DFT results

DFT-r2SCAN gives In$_9$Au$_4$La$_{11}$ [Cmmm] a nearest neighbours (In–In) of 3.10 Å, a nearest neighbours (La–Au) of 3.10 Å, a nearest neighbours (Au–In) of 3.15 Å and a nearest neighbours (La–In) of 3.40 Å.
DFT-r2SCAN gives GaAu$_4$Mg$_2$Y [R-3m] a nearest neighbours (Au–Ga) of 2.73 Å, a nearest neighbours (Mg–Au) of 2.76 Å and a nearest neighbours (Y–Au) of 3.04 Å.
DFT-r2SCAN predicts that CrTaSi [Pnma] has a nearest neighbours (Cr–Si) of 2.42 Å and a nearest neighbours (Ta–Si) of 2.61 Å.
r²SCAN+U gives PuRa$_2$NaO$_6$ [Fm-3m] a nearest neighbours (Pu–O) of 2.00 Å, a nearest neighbours (Na–O) of 2.33 Å and a nearest neighbours (Ra–O) of 3.06 Å.
DFT-r2SCAN predicts that Ga$_3$Zn$_4$PtCa$_2$ [P-4m2] has a nearest neighbours (Zn–Ga) of 2.45 Å, a nearest neighbours (Pt–Zn) of 2.53 Å and a nearest neighbours (Ca–Zn) of 3.20 Å.
r²SCAN+rVV10 predicts that C$_9$H$_{18}$N$_4$O$_5$ [P2$_1$] has a nearest neighbours (H–O) of 0.99 Å, a nearest neighbours (H–N) of 1.03 Å, a nearest neighbours (C–H) of 1.08 Å, a nearest neighbours (C–O) of 1.23 Å, a nearest neighbours (C–N) of 1.32 Å and a nearest neighbours (C–C) of 1.37 Å.
r²SCAN+U gives RaFe2(PO4)2 [P-1] a nearest neighbours (P–O) of 1.52 Å, a nearest neighbours (Fe–O) of 2.11 Å and a nearest neighbours (Ra–O) of 2.92 Å.
r²SCAN+rVV10 gives NpMn$_2$Tl$_3$Se$_6$ [C2/m] a nearest neighbours (Mn–Se) of 2.67 Å, a nearest neighbours (Np–Se) of 2.81 Å and a nearest neighbours (Tl–Se) of 3.19 Å.